r²SCAN gives an O-vacancy–H complex, i.e. one H sitting in V_O, in a-In2O3 (150 atoms per supercell) (remark: a learned potential made the glass; not checked against measurements) a standard deviation over sites of the reaction energy per H for filling the vacancy from H2 gas, charge state 0 empty and +1 filled, Fermi level at the CBM of 0.64 eV and a standard deviation over sites of the reaction energy per H for filling the vacancy from H2 gas, charge state +2 empty and +1 filled, Fermi level at the CBM of 0.23 eV.